Simulation summary

At the rev-vdW-DF2 level, COH_ads on iridium (111) shows a shortest C-Ir distance (adsorbate C, surface Ir) of 2.01 Å, an intra-adsorbate C–O bond length of 1.34 Å and an intra-adsorbate O–H bond length of 0.98 Å.